DFT results

formula & space group & theory & bulk modulus [GPa] \\
\hline
As₄Ga₂MgSn & I4̄, #82 & r²SCAN & 62 \\
NaPt₂Te₃ & P3̄m1, #164 & r2SCAN+rVV10 & 36 \\
EuMgPd & Pnma, #62 & r²SCAN & 53 \\
Ni₃Pt₂Sn₄ & P3m1, #156 & r²SCAN & 140 \\
CuIrLi & C2/m, #12 & r²SCAN & 158 \\
beta′-MoO₃ & P2₁/c, #14 & r²SCAN & 34 \\
O₁₃Sr₂Ti₆ & C2/m, #12 & r2SCAN+U & 134 \\
Sc5SiSe4 & I4/m & GGA-PBEsol & 87 \\